Calculated properties

Crystal & Case & Theory & Remark & Result \\
\hline
amorphous oxide of In and Zn in the atomic ratio 2:1 & In atom (bonded to 5 O; 3.09 Å from the defect) at an O vacancy holding one H (charge +1; as H on metal; the missing O was bonded to 3 In; nearest metals In at 2.0 Å, In at 2.3 Å, In at 2.4 Å, In at 3.1 Å and In at 3.2 Å) & LAK on r2SCAN geometries & such values missed their lab check, which had only other elements; a learned potential made the glass; the structure isn't a minimum in HSE06 & quadrupole coupling C_Q of ¹¹⁵In 128 MHz \\
amorphous oxide of In and Ga in the atomic ratio 3:1 & In atom (bonded to 6 O; to 5 O without the defect; 3.78 Å from the defect) at an O vacancy holding two H (charge +2; as one H on metal and a hydroxyl; the missing O was bonded to 3 In and 1 Ga; nearest metals Ga at 2.0 Å, In at 2.1 Å, In at 2.2 Å, In at 2.4 Å and In at 3.6 Å) & HSE06 on r2SCAN geometries & such values missed their lab check, which had only other elements; a learned potential made the glass; the sign means little, as η is near 1 & quadrupole coupling C_Q of ¹¹⁵In -140 MHz \\
amorphous In2O3 & In atom (bonded to 6 O; 3.95 Å from the defect) at interstitial H (charge -1; as a hydroxyl; nearest metals In at 2.6 Å, In at 2.7 Å, In at 2.7 Å, In at 2.8 Å and In at 2.9 Å) & r2SCAN & such values missed their lab check, which had only other elements; a learned potential made the glass; it may ionize in a larger cell; metals trap two of the electrons, and in HSE06 such forms are almost never as stable as charge +1; includes a lasting rearrangement of the glass & quadrupole coupling C_Q of ¹¹⁵In -128 MHz; field-gradient asymmetry η 0.05 \\
amorphous oxide of In and Ga in the atomic ratio 2:1 & In atom (bonded to 5 O at 2.03 to 2.19 Å), quenched structure 4, no defects & r2SCAN with semicore states & such values missed their lab check, which had only other elements; a learned potential made the glass; the sign means little, as η is near 1 & quadrupole coupling C_Q of ¹¹⁵In -355 MHz \\
amorphous oxide of In and Zn in the atomic ratio 5:1 & In atom (bonded to 6 O at 2.04 to 2.36 Å), quenched structure 3, no defects & LAK on r2SCAN geometries & such values missed their lab check, which had only other elements; a learned potential made the glass & quadrupole coupling C_Q of ¹¹⁵In -187 MHz \\